Simulation summary

LDA predicts that NbSbSe4 (P-6m2) has a near-Fermi-level density of states (DOS, window half-width ≈ 0.2 eV) of 0.740 states/eV per atom.